DFT results

A (001)-oriented surface of β-Hg (t_film = 13.3 Å) was studied in DFT (LDA) (remark: doubtful: it includes the strain energy of another functional's geometry), where its surface energy σ equals 0.52 J/m².
Within DFT-PBE, a (100)-oriented surface of NiCaGeH (No. 129) (t_film = 3.9 Å) (remark: doubtful: it includes the strain energy of another functional's geometry) is found to have a surface energy σ of 0.91 J/m².
A (100)-oriented surface of α-WP₂ (t_film = 14.8 Å) was studied in PBE+rVV10L (remark: doubtful: it includes the strain energy of another functional's geometry), where its surface energy σ equals 1.86 J/m².
Within DFT-PBEsol, the (11-20) surface of Ta2C (R-3m) (6.2 Å film) is found to have a surface energy σ of 3.67 J/m².
Within PBE+D4, the (101) surface of θ-Al2Cu (I4/mcm) (7.6 Å film) (remark: doubtful: it includes the strain energy of another functional's geometry) is found to have a surface energy σ of 1.55 J/m².
Within PBEsol+D3(BJ), a (010)-oriented surface of GaLi₂ (No. 63) (t_film = 14.0 Å) is found to have a surface energy σ of 1.68 J/m².
Within DFT (LDA), the (11-20) surface of CdHgSTe (R3m) (8.7 Å film) (remark: doubtful: it includes the strain energy of another functional's geometry) is found to have a surface energy σ of 0.27 J/m².
The (11-20) surface of GaAl3N4 (P3m1) (6.3 Å film) was studied in DFT-PBEsol (remark: doubtful: it includes the strain energy of another functional's geometry), where its surface energy σ equals 2.23 J/m².
A (112̄0)-oriented surface of TaP (No. 187) (t_film = 10.0 Å) was studied in DFT-PBEsol, where its surface energy σ equals 2.98 J/m².
Within DFT-PBE, a (001)-oriented surface of Bi₂In₂Ni₃ (No. 12) (t_film = 10.5 Å) is found to have a surface energy σ of 0.51 J/m².
A (110)-oriented surface of AlSb (No. 216) (t_film = 8.7 Å) was studied in DFT (LDA) (remark: doubtful: it includes the strain energy of another functional's geometry), where its surface energy σ equals 0.70 J/m².
The (001) surface of TiPtSi (Pnma) (14.7 Å film) was studied in PET-MAD-S 1.6+D3(BJ) (machine-learned potential), where its surface energy σ equals 2.85 J/m².